Simulation summary

- LaYNb<sub>2</sub>O<sub>8</sub> (I-4): HSE (remark: doubtful) harmonic average of the effective mass of holes over crystal directions 1.855 m₀
- rocksalt aluminum nitride: r²SCAN harmonic average of the effective mass of holes over crystal directions 0.583 m₀
- Ag<sub>3</sub>LaGa<sub>2</sub>O<sub>6</sub> (C2/m): DFT-LDA (remark: doubtful) harmonic average of the effective mass of holes over crystal directions 1.600 m₀
- BaSrSnO4 (Cmc21): MGGAC harmonic average of the effective mass of holes over crystal directions 2.172 m₀
- Rb<sub>2</sub>CdSnCl<sub>6</sub> (R-3): GGA-PBEsol harmonic average of the effective mass of holes over crystal directions 0.690 m₀
- HfSi<sub>2</sub>C<sub>3</sub> (Imm2): r2SCAN+D3(BJ) harmonic average of the effective mass of holes over crystal directions 0.903 m₀
- RaCa<sub>2</sub>As<sub>2</sub> (P-3m1): r²SCAN (remark: doubtful) harmonic average of the effective mass of holes over crystal directions 1.077 m₀
- Ga<sub>2</sub>SiTe (I-42d): HSE harmonic average of the effective mass of holes over crystal directions 0.177 m₀